First-principles data

We ran binary-encounter-Bethe (BEB) theory on G0W0 levels//ωB97X-D3(BJ) on gaseous VO(OH)3 (name: trihydroxooxovanadium) (remark: not checked against measurements) and found that its total electron-impact ionization cross section at 100 eV is 11.0 Å², its total electron-impact ionization cross section at 200 eV is 9.61 Å², its total electron-impact ionization cross section at 500 eV is 6.09 Å² and its total electron-impact ionization cross section at 1000 eV is 3.81 Å². We ran binary-encounter-Bethe (BEB) theory on G0W0 levels//ωB97X-D3(BJ) on gaseous SnCl(OEt) (name: chloro(ethoxo)tin) (remark: not checked against measurements) and found that its total electron-impact ionization cross section at 100 eV is 14.7 Å², its total electron-impact ionization cross section at 200 eV is 11.5 Å², its total electron-impact ionization cross section at 500 eV is 6.61 Å² and its total electron-impact ionization cross section at 1000 eV is 3.98 Å².